trigonal Ge2Sb2Te5(0001) on cubic BaF2(111) | r2SCAN+rVV10 | W_sep: 0.30 J/m2 | smallest cross-interface atomic separation: 3.50 angstrom | interface dipole: 0.09 eV